Simulation summary

rhombohedral KTl(BH$_4$)$_2$ in R$\bar{3}$m, no. 166 / DFT (r2SCAN) / 3p-projected electron count per K site in the occupied bands: 6.0 / normalized first moment of the occupied K 3p projected density of states about the VBM: -11.64 eV / 6s-projected electron count per Tl site in the occupied bands: 2.0 / normalized first moment of the occupied Tl 6s projected density of states about the VBM: -2.28 eV / 6p-projected electron count per Tl site in the occupied bands: 0.4 / normalized first moment of the occupied Tl 6p projected density of states about the VBM: -3.08 eV
K3TlPu2S6 in C2/m / r2SCAN+rVV10 / Pu-projected spin moment magnitude from a calculation with spin-orbit coupling: 3.87 μB / total m$_s$ (with SOC): 7.73 μB per formula unit